Simulation summary

crystal & space group & functional & result \\
\hline
FePt$_{2}$Rh & I$\bar{4}$m2 & DFT (PBEsol) & net magnetic moment μ 0.87 μB per atom \\
Cr$_{2}$Rh$_{3}$ & I4/mmm & MACE-MPA-0 (machine-learned potential) & formation energy per atom -0.07 eV atom⁻¹ \\